With DFT-r2SCAN, we obtain for Ba3ScBiSb2 in No. 12 a net magnetic moment μ of 0.0 μB/atom.
Calculations on Mg2NiO3 in No. 71 with r2SCAN+U yield a net magnetic moment μ of 0.0 μB/atom.
Calculations on (NO)(PF6) in Cc with r2SCAN+rVV10 yield a net magnetic moment μ of 0.0 μB/atom.
With r2SCAN+rVV10, we obtain for ordered BeTe0.8S0.2 in No. 119 a net magnetic moment μ of 0.0 μB/atom.
Calculations on TlBaPbBiAsF5 in P3m1 with rev-vdW-DF2 yield a net magnetic moment μ of 0.0 μB/atom.
Calculations on Y2AlTeSeBr3Cl2 in No. 2 with DFT-r2SCAN yield a net magnetic moment μ of 0.0 μB/atom.
Calculations on γ′-V2O5 in No. 62 with r2SCAN+U yield a net magnetic moment μ of 0.0 μB/atom.
With DFT-r2SCAN, we obtain for NaSr2Ge2 in No. 127 a net magnetic moment μ of 0.0 μB/atom.
Calculations on Cu2ZnTiS4 in No. 82 with DFT-HSE06 yield a net magnetic moment μ of 0.0 μB/atom.
With DFT-r2SCAN, we obtain for La2B5 in P21/c a net magnetic moment μ of 0.0 μB/atom.
With DFT-HSE06, we obtain for TmWB4 in No. 55 (remark: 4f moments left out) a net magnetic moment μ of 0.0 μB/atom.
With r2SCAN+rVV10, we obtain for skutterudite Sn3Ir2S3 in No. 148 a net magnetic moment μ of 0.0 μB/atom.
With DFT-r2SCAN, we obtain for NaGa4Al7O16 in No. 194 a net magnetic moment μ of 0.0 μB/atom.
With DFT-r2SCAN, we obtain for YAl3O6 in No. 12 a net magnetic moment μ of 0.0 μB/atom.
With DFT-r2SCAN, we obtain for Mn2FeH5 in No. 129 a net magnetic moment μ of 0.0 μB/atom.
With r2SCAN+rVV10, we obtain for BeTiO3 in R-3c a net magnetic moment μ of 0.0 μB/atom.
With DFT-r2SCAN, we obtain for HfTaCP in No. 186 a net magnetic moment μ of 0.0 μB/atom.
With DFT-HSE06, we obtain for defect chalcopyrite MnGa2S4 a net magnetic moment μ of 0.0 μB/atom.
Calculations on Ba3PbS4 in No. 221 with r2SCAN+rVV10 yield a net magnetic moment μ of 0.0 μB/atom.
With r2SCAN+rVV10, we obtain for Tl3LaIn6Sn6Te18 in No. 155 a net magnetic moment μ of 0.0 μB/atom.
Calculations on Ti2VW in No. 216 with DFT-r2SCAN yield a net magnetic moment μ of 0.6 μB/atom.
Calculations on CaLaCoPtO6 in Pc with DFT-r2SCAN yield a net magnetic moment μ of 0.0 μB/atom.
Calculations on Bi4As2Se3 in No. 164 with r2SCAN+rVV10 yield a net magnetic moment μ of 0.0 μB/atom.
With r2SCAN+rVV10, we obtain for Cs8Rb9O4 in No. 147 a net magnetic moment μ of 0.0 μB/atom.